Calculated properties

formula; symmetry; system; method; surface energy per unit area [J m⁻²]
tetragonal Cu₈In (100); I4/mmm; 3.9 Å slab; PET-OMat-S (machine-learned potential); 1.6